Task: estimate the rev-vdW-DF2 result for Ir(CO)₂ adsorbed on the Al/Ir termination of IrAl(110).
Answer: net Bader charge on the adsorbate -0.88 e, work function change on adsorption (one adsorbate per 1.02 nm²) 0.31 eV and highest harmonic wavenumber of the adsorbate 2008 cm-1

Q: What does r2SCAN+rVV10 give for adsorbed AlI₃ on hydroxylated alpha-Al₂O₃(0001), 15.3 bridging OH/nm² (associative (non-dissociative) adsorption at 0.73 nm⁻²)?
A: The net Bader charge on the adsorbate is 0.20 e and the vacuum level shift on adsorption is 2.13 eV.

Task: estimate the r2SCAN+rVV10 result for SiMe3(NMe2) adsorbed on Si0.5Ge0.5(100), with OH on each dimer's Si and H on its Ge, on alternate sides of the row (associative (non-dissociative) adsorption at 0.82 nm⁻²) (remark: one random arrangement of the alloy).
Answer: net Bader charge on the adsorbate 0.08 e and vacuum level shift on adsorption -0.53 eV

Q: What does r2SCAN+rVV10 give for H2 adsorbed on bare α-quartz SiO2(0001), closed by siloxane bridges (coverage 0.70 per nm², intact)?
A: The net Bader charge on the adsorbate is 0.00 e and the vacuum level shift on adsorption is 0.01 eV.

Q: What does rev-vdW-DF2 give for adsorbed CNH on ε-TaN(101̄1) (N termination)?
A: The net Bader charge on the adsorbate is -1.43 e, the work function change on adsorption (one adsorbate per 1.12 nm²) is 0.02 eV and the highest harmonic wavenumber of the adsorbate is 3311 cm-1.

Q: What does rev-vdW-DF2 give for CH2CH adsorbed on Ru(10-15)?
A: The net Bader charge on the adsorbate is -0.65 e, the work function change on adsorption (one adsorbate per 1.35 nm²) is -0.20 eV and the highest harmonic wavenumber of the adsorbate is 2907 cm-1.

Q: What does r2SCAN+rVV10 give for B(OMe)3 adsorbed on bare Cu(111) (associative (non-dissociative) adsorption at 1.14 nm⁻²)?
A: The net Bader charge on the adsorbate is -0.07 e and the work function change on adsorption is -0.88 eV.

Task: estimate the r2SCAN+rVV10 result for HfCp2Cl2 adsorbed on W(110), with half a layer of O in threefold hollows (2×1) (associative (non-dissociative) adsorption at 0.88 nm⁻²).
Answer: net Bader charge on the adsorbate 0.14 e and work function change on adsorption -1.71 eV